First-principles data

Crystal & Symmetry & System & Functional & Remark & top zone-centre optical mode [cm^-1] \\
\hline
Co2NiIn & P4/mmm & - & HSE06 & without LO-TO splitting & 241 \\
BaZrN2 & R-3m & - & PBEsol & without LO-TO splitting & 561 \\
C5H4I2OS2 & C2/c & - & HSE06+D3(BJ) & without LO-TO splitting & 3212 \\
Mn3Al2Si & Cmmm & - & PET-OMat-S (machine-learned potential) & without LO-TO splitting & 363 \\
V7AlN2 & Fm-3m & - & PET-MAD-S 1.6 (machine-learned potential) & without LO-TO splitting & 739 \\
Mn3CoMoGe3 & P6322 & - & MACE-MPA-0 (machine-learned potential) & without LO-TO splitting & 280 \\
C5H11NO2 & P21/c & pressure: 2 GPa & rVV10 & without LO-TO splitting & 3433 \\
MnFe4Ni3 & Pmm2 & - & MACE-MPA-0 (machine-learned potential) & without LO-TO splitting & 252 \\
Cd7HgSeTe7 & R3m & - & Stillinger-Weber (force field) & without LO-TO splitting & 232 \\
YbCuIn5 & P4/mmm & - & MACE-MPA-0 (machine-learned potential) & without LO-TO splitting & 132 \\
Pd5Mg & C2/m & - & PET-OMat-S (machine-learned potential) & without LO-TO splitting & 251 \\
IrTl2SbO8 & Cmmm & - & MACE-MPA-0 (machine-learned potential) & without LO-TO splitting & 628 \\